Calculations on the scandium–scandium complex (ScSi–ScSi) in 4H-SiC (4H polytype, charge -1, spin 1/2, on the quasi-cubic site of Si and the quasi-cubic site of Si, about C1 symmetry, nucleus: C with 4 Si at 1.87 to 1.90 Å, 2.92 Å from the atom with the most spin) with r2SCAN on HSE06 geometries (remark: in a test radical the isotropic part was over 25% off the all-electron value) yield a ¹³C Fermi contact term a of 11.6 MHz and an axial component b of the carbon-13 hyperfine tensor (A∥ = a + 2b) of 3.11 MHz.
Calculations on substitutional nickel (NiC) in cubic diamond (C) (charge 0, spin 1, about C3v symmetry, nucleus: C with 4 C at 1.53 to 1.55 Å, 3.85 Å from the atom with the most spin, mean of 3 alike) with DD-PBE0 on HSE06 geometries yield a ¹³C Fermi contact term a of 7.54 MHz, an axial component b of the carbon-13 hyperfine tensor (A∥ = a + 2b) of 1.20 MHz and an atomic spin population (Voronoi partitioning) of 0.016 electrons.